Simulation summary

Within rev-vdW-DF2, SiH3Cl adsorbed on Co/Si-terminated CoSi(100) precovered with 3.4 CH2CHCH2 per nm² (1.17 nm² cell) (remark: this method missed its lab check on clean surfaces; the layer rearranges into a higher form than its reference, and a lower one may exist; it may split as it lands) is found to have an adsorption energy (negative if bound) of -0.94 eV and a change in adsorption energy from the clean surface (positive if weaker) of 0.62 eV.
the metathesis reaction WBr5 + SiCl4 → WBr4Cl + SiBrCl3 in the gas phase was studied in PBE0-D3(BJ)//ωB97X-D3(BJ) (remark: not checked against measurements; strong spin-orbit coupling is left out), where its activation enthalpy at 298 K (from separated reactants, doublet path) equals 77.2 kJ/mol.
The (B_i + V_Sc) complex in ScAl3 [Pm-3m] was studied in LAK + defect scattering theory (remark: not checked against measurements), where its residual resistivity in the dilute limit equals 21.5 μΩ cm per at.%.
The Zr_B defect in BN [F-43m] (charge state q = 0, spin S = 1/2) was studied in HSE06 (remark: from a small supercell, whose images affect the defect strongly; the force constants are rough), where its stretching force constant between Zr and N (the 2 nearest N) equals 30.1 eV/Å² and its stretching force constant between Zr and N (the 3rd to 4th nearest N) equals 24.8 eV/Å².
Ga_Si in TiSi(210) (Si/Ti-terminated, site depth 0.7 Å) (axes b < c < a) was studied in rev-vdW-DF2, where its height of Ga above the clean surface's top atoms equals -0.52 Å, its displacement of Ga from the lattice site equals 0.16 Å, its distance from Ga to the nearest Si equals 2.41 Å, its distance from Ga to the nearest Ti equals 2.54 Å, its Bader charge of Ga equals -0.80 e and its largest displacement of a host atom equals 0.08 Å.
polar Pca2₁ ZrO2 containing Ba on 6.25% of cation sites together with compensating O-site vacancies on 3.12% of O sites (Zr30Ba2O62 SQS supercell, one configuration, matched to the polar phase's (001) plane at +2% biaxial strain, own lowest-energy orientation) was studied in r2SCAN+rVV10, where its effective coordination number of Ba equals 6.7, its mean bond length of Ba equals 2.626 Å, its effective coordination number of Zr equals 6.4, its mean bond length of Zr equals 2.143 Å, its effective coordination number of O equals 3.2 and its mean bond length of O equals 2.144 Å.
Within LAK on r2SCAN geometries, an O atom (bonded to 1 Ga and 2 Zn; 2.90 Å from the defect) at interstitial H (charge -1; as a hydroxyl; nearest metals Ga at 2.3 Å, In at 2.8 Å, In at 2.8 Å, In at 2.9 Å and Ga at 2.9 Å) in amorphous indium gallium zinc oxide with an atomic ratio of In:Ga:Zn = 2:3:1 (remark: such values missed their lab check; a learned potential made the glass; metals trap two of the electrons, and in HSE06 such forms are almost never as stable as charge +1; includes a lasting rearrangement of the glass) is found to have a quadrupole coupling C_Q of ¹⁷O of 4.07 MHz.
The (Hf_Si + Li_i) complex in quartz (SiO2) [P3_221] (net charge +1 e) was studied in r2SCAN (remark: such values missed their lab check), where its initial-state O 1s binding-energy shift from the perfect crystal (mean over 2 atoms 1.4 Å from the defect's centre) equals 1.10 eV, its initial-state Si 2p binding-energy shift from the perfect crystal (mean over 2 atoms 2.8 Å from the defect's centre) equals 0.73 eV, its initial-state O 1s binding-energy shift from the perfect crystal (mean over 2 atoms 2.9 Å from the defect's centre) equals 0.55 eV, its initial-state O 1s binding-energy shift from the perfect crystal (mean over 2 atoms 3.2 Å from the defect's centre) equals 1.43 eV, its initial-state O 1s binding-energy shift from the perfect crystal (mean over 2 atoms 3.6 Å from the defect's centre) equals 0.80 eV and its initial-state Si 2p binding-energy shift from the perfect crystal (one atom 3.8 Å from the defect's centre) equals 0.48 eV.
the aqueous cleavage of the Si-O bond of Si(OH)3-OSiH3 (a cluster model of SiO2) by acid hydrolysis with H3O⁺ (6 further explicit waters, etchant at 1 mol/L, associative path) was studied in B3LYP-D4/C-PCM (remark: this method missed its lab check; probably too high, as the hydronium must stay beside the bond), where its Gibbs energy rise at 25 °C (between the two points that set ωB97M-V's barrier) equals 80.2 kJ/mol.
Within r2SCAN ΔSCF on HSE06 geometries, an Al atom (bonded to 4 N at 1.88 to 1.91 Å; 4.5 Å from the defect's centre; 5.8 Å into the Al0.25Ga0.75N from the interface at the metal face (0001) of Al0.25Ga0.75N) at interstitial H (charge +1; 3.9 Å into the Al0.25Ga0.75N from the interface at the metal face (0001) of Al0.25Ga0.75N) in a stack of Si3N4 on polar Al0.25Ga0.75N surfaces (remark: atoms' shifts narrowly missed their lab check; one small model of the interface; the frozen core made Al's shifts 12% off in test molecules) is found to have a core-level Al 2p binding-energy shift (relative to the mean line inside the Al0.25Ga0.75N without the defect) of 0.25 eV.
Within transition-state theory with Eckart tunneling on ωB97M-V//ωB97X-D3(BJ), the gas-phase protolysis Ta(CH3O)(CH3)2Cl2 + CH3OH → Ta(CH3O)2(CH3)Cl2 + CH4 (remark: this method missed its lab check on rates) is found to have a log10 of the rate constant in cm³ molecule⁻¹ s⁻¹ (100 °C, high-pressure limit) of -17.6, a log10 of the rate constant in cm³ molecule⁻¹ s⁻¹ (200 °C, high-pressure limit) of -17.2, a log10 of the rate constant in cm³ molecule⁻¹ s⁻¹ (300 °C, high-pressure limit) of -16.8 and a log10 of the rate constant in cm³ molecule⁻¹ s⁻¹ (400 °C, high-pressure limit) of -16.5.
Co interstitial within a freestanding 1T-HfS2 monolayer was studied in rev-vdW-DF2 (remark: the same atoms are lower as another defect; not checked against measurements), where its formation energy when neutral (from hcp Co) equals 1.24 eV.
Within r2SCAN, Sb hopping between interstitial positions in cubic Y2O3 [Ia-3] (path: the lowest for long-range travel, charge -1) (remark: a rival form or path lies close; not checked against measurements) is found to have a migration barrier at a hydrostatic volume change of -1.5% of 1.588 eV, a migration barrier at a hydrostatic volume change of +1.5% of 1.646 eV, a migration barrier at -2% biaxial strain in the (001) plane in the most favourable orientation of 1.412 eV, a migration barrier at -1% strain under uniaxial stress along [110] in the most favourable orientation of 1.574 eV and a migration barrier at +1% strain under uniaxial stress along [110] in the most favourable orientation of 1.574 eV.
The (As_Ge + Ga_Ge) complex in diamond-cubic Ge [Fd-3m] (minimum-energy configuration at every charge state) was studied in HSE06, where its relaxation volume (charge 0) equals 1.5 Å³, its slope of the formation energy with tensile biaxial strain in the (001) plane (charge 0) equals -9 meV/%, its slope of the formation energy with tensile strain under uniaxial stress along [110] (charge 0, minimum over orientations) equals -5 meV/% and its slope of the formation energy with tensile strain under uniaxial stress along [110] (charge 0, maximum over orientations) equals -4 meV/%.
Within TASK, an O vacancy with added H near the interface of SiO2 on relaxed Si0.25Ge0.75(001) (0.0 Å into the amorphous SiO2 from interface 1) (remark: one site in one model; the same calculation in HSE06 missed its lab check) is found to have a transition level above valence band of Si0.25Ge0.75 (+1/-1) of 0.13 eV.
The band of the antisymmetric stretch of H bonded to Mo and Si (mixed with the symmetric stretch of H bonded to Mo and Si; one mode per cell) at the reacting site after the step SiH3* → SiH2* + H* (earlier: SiH4 dissociates at its bond to H) on bare Mo(110) surface (slab model with a cell area of 1.1 nm²) was studied in r2SCAN+rVV10 (remark: the product may have lower forms), where its share of the named motion in the band equals 61 %.
Within r2SCAN+rVV10, Sr/Nb co-substituted Pca2₁ HfO2 (Sr on 6.25% of cation sites, Nb on 12.5% of cation sites) (zero pressure, one Hf26Nb4Sr2O64 SQS) is found to have a mean static permittivity (at fixed strain) of 25.1, a static permittivity along the long axis a (at fixed strain) of 21.1, a static permittivity along b (at fixed strain) of 28.7 and a static permittivity along the polar axis c (at fixed strain) of 25.3.
Within r2SCAN+rVV10, Ta(NMe2)5 adsorbed on hydroxylated β-Ga2O3(010), with 5.8 terminal OH and 5.8 bridging OH per nm² (associative (non-dissociative) adsorption at 0.73 nm⁻²) is found to have a deformation energy of the surface of 0.11 eV, a deformation energy of the adsorbate of 0.42 eV, an interaction energy of the deformed adsorbate and surface of -1.67 eV and a nonlocal dispersion term of the adsorption energy of -0.88 eV.
Within r2SCAN+rVV10, a 5-layer stack of H-MoTe2 in AbA CaC AbA BcB CaC stacking (sites lettered from the bottom, anions in capitals) (remark: not checked against measurements) is found to have a valence band maximum relative to the vacuum above (at Γ) of -5.060 eV, a share of the valence band maximum on layer 1 from the bottom of 0.00 %, a share of the valence band maximum on layer 2 from the bottom of 3 %, a share of the valence band maximum on layer 3 from the bottom of 22 %, a share of the valence band maximum on layer 4 from the bottom of 52 % and a share of the valence band maximum on layer 5 from the bottom of 23 %.
The recoil ejection of F from the surface of HF-treated Si(111) (starting termination of one H per top Si, uptake of 5.2 HF per nm²) (1.15 nm² slab at 0 K, outermost F with 1 bond to substrate Si, launched at 8.741 eV along the outward normal, single run) was studied in r2SCAN molecular dynamics, where its force pulling the F back (at 71.68 fs) equals 0.34 eV/Å.
An O atom (in a molecule with no bond to the surface; bonded to C and Si; accepting an H bond from O; one of 3 alike) of intact adsorbed SiPh(OMe)3 on hydroxylated α-Al2O3(0001), with 15.3 bridging OH per nm² (coverage 0.73 per nm²) was studied in r2SCAN on r2SCAN+rVV10 geometries, where its Bader charge of O (ground state) equals -1.39 e, its Bader charge of O (with the core hole, counting its charge) equals -0.79 e, its adsorbate's gain of Bader electrons with the core hole (which overstates the charge transfer) equals 0.07 and its range of the initial-state O 1s shifts over the like atoms (highest less lowest) equals 0.18 eV.
The Nb_Mg defect in rocksalt MgO (total magnetic moment 2 μB for q = +1 and 3 μB for q = 0) was studied in DD-r2SCAN, where its transition level above valence band (+1/0) equals 5.68 eV and its transition level below conduction band (+1/0) equals 2.95 eV.
Ga on Si's site next to O on C's site in 4H-SiC [P63mc] (4H polytype, charge 0, spin 1/2, on the hexagonal site of Si and the quasi-cubic site of C, about C1 symmetry, nucleus: Si with 3 C at 1.85 Å, with the most spin) was studied in r2SCAN on HSE06 geometries (remark: the isotropic part lacks core polarization), where its isotropic ²⁹Si hyperfine coupling a equals -283 MHz and its axial ²⁹Si hyperfine coupling b (A∥ = a + 2b) equals -56.7 MHz.
TiO2 in the rutile structure with Ti partially replaced by La and V (1 and 1, respectively, in 16 formula units) (lowest-energy configuration found, relaxed to zero stress, space group P1, parent rutile axes with a ≤ b) was studied in LDA (remark: the same calculation in PBEsol on the r2SCAN+rVV10 structure missed its lab check; the rutile cell is partly reconstructed; the rutile cell can't hold a distortion that may lower it), where its optical permittivity along a equals 7.08, its optical permittivity along b equals 7.06 and its optical permittivity along c equals 8.32.